First-principles data

| Formula | System | Method | Remark | Result |
|---|---|---|---|---|
| elementary step cyclo[CH2CH2CH2CH2CH]_ads → cyclo[CH2CH2CH2CHCH]_ads + H_ads at the Al-terminated RuAl(100) surface | - | rev-vdW-DF2 | this method missed its lab check | activation barrier from the adsorbed reactant 1.05 eV |
| reaction Rh(acac)2* → Rh(acac)* + acac* on Si-terminated MnP-type RhSi(011) (axes b < a < c) | acac: acetylacetonate | optB88-vdW//rev-vdW-DF2 | the same calculation in rev-vdW-DF2 missed its lab check | activation barrier from the adsorbed reactant 0.43 eV |
| decomposition of adsorbed SiCl3CH3 to adsorbed SiCl2CH3 and adsorbed Cl on the silicon-terminated (10-11) face of hexagonal MoSi2 | - | optB88-vdW//rev-vdW-DF2 | the same calculation in rev-vdW-DF2 missed its lab check | activation barrier from the adsorbed reactant 0.93 eV; energy of the transition state relative to the gas-phase reactant 0.35 eV |
| *CHCHCHCHCCHC → *CCHCHCHCCHC + *H over Ru(10-11) | - | rev-vdW-DF2 | this method missed its lab check | activation barrier from the adsorbed reactant 0.22 eV |
| the reaction Mo(CH3)F5* → MoF5* + CH3* on Mo(321) | - | optB88-vdW//rev-vdW-DF2 | the same calculation in rev-vdW-DF2 missed its lab check; further bonds break past the saddle | activation barrier from the adsorbed reactant 0.01 eV |
| SiH2CH3* → CH3* + SiH2* on the Si-terminated TiSi(210) surface (b < c < a) | - | rev-vdW-DF2 | this method missed its lab check | activation barrier from the adsorbed reactant 1.29 eV |
| surface reaction cyclo[CCHCHCHCH](ads) → CHCHCHCCH(ads) on IrSi(011) with Si termination (b < a < c setting) | - | r²SCAN+rVV10//rev-vdW-DF2 | the same calculation in rev-vdW-DF2 missed its lab check; the barrier may be too low, as DFT didn't follow the whole path | activation barrier from the adsorbed reactant 1.10 eV |
| the reaction AlH2I* → AlH2* + I* on Al-terminated γ-TiAl(110) | - | rev-vdW-DF2 | this method missed its lab check; a bond is so stretched that an adsorbate may be little more than its pieces | activation barrier from the adsorbed reactant 0.40 eV |
| F atom transfer from adsorbed WOF4 to the Si-terminated (112) surface of tetragonal WSi2, leaving WOF3* | - | r²SCAN+rVV10//rev-vdW-DF2 | the same calculation in rev-vdW-DF2 missed its lab check; the saddle is mainly another motion than the bond's breaking; the top lies below the separated reactants or products | activation barrier from the adsorbed reactant -0.23 eV; energy of the transition state relative to the gas-phase reactant -0.85 eV |
| the reaction CH3CH2C* → CH3CHC* + H* on Al-terminated Al3Ti(110) | - | rev-vdW-DF2 | this method missed its lab check | activation barrier from the adsorbed reactant 0.59 eV |
| the reaction (Cp)* → cyclo[CCHCHCHCH]* + H* on Rh(111) precovered with 9.9 O per nm² | 1.01 nm² cell | rev-vdW-DF2 | this method missed its lab check on clean surfaces' barriers; the layer rearranges into a higher form than its reference, and a lower one may exist; the search may have missed a lower arrangement of the layer | activation barrier from the adsorbed reactant 1.57 eV; reverse activation barrier from the separately adsorbed products 0.37 eV; energy of the transition state less that on the clean surface, both relative to the gas 1.78 eV |
| the reaction SiHN(C(CH3)(NCH3))(CH3)* → Me-amd* + SiH* on Cu(111) | Me-amd: N,N'-dimethylacetamidinate | optB88-vdW//rev-vdW-DF2 | the same calculation in rev-vdW-DF2 missed its lab check | activation barrier from the adsorbed reactant 0.48 eV |
| loss of one H from AlH2(N(CH3)2)* to form AlH(N(CH3)2)* and H* on mixed Al/Ir-terminated IrAl(110) | - | optB88-vdW//rev-vdW-DF2 | the same calculation in rev-vdW-DF2 missed its lab check; a bond is so stretched that an adsorbate may be little more than its pieces | activation barrier from the adsorbed reactant 0.15 eV |
| reaction NiCp2* → Ni(Cp)* + (Cp)* on Ni-terminated δ-Ni2Si(100) (axes b < a < c) precovered with 6.4 CH3 per nm² | A = 1.57 nm² | RPBE//rev-vdW-DF2 | a lower path may have been missed; DFT didn't follow the whole path; the reactant is unbound in this method, so this means little | activation barrier from the adsorbed reactant 1.96 eV |
| dissociation step CNH2(ad) → NH2(ad) + C(ad) on C49-TiSi2(021) with silicon termination (unit cell with a < c < b) | - | optB88-vdW//rev-vdW-DF2 | the same calculation in rev-vdW-DF2 missed its lab check | activation barrier from the adsorbed reactant 0.42 eV |
| elementary step Ta(NH)I2* → Ta(HI)NI* on the N termination of ε-TaN(10-11) | - | RPBE//rev-vdW-DF2 | - | activation barrier from the adsorbed reactant 2.60 eV |